DFT results

r²SCAN+rVV10 predicts that KNiVS<sub>4</sub> [P4<sub>2</sub>/mnm] has a mean atomic volume of 24.2 A^3/atom.

r2SCAN meta-GGA gives Mg<sub>3</sub>BiN [P6<sub>3</sub>/mmc] a mean atomic volume of 17.7 A^3/atom.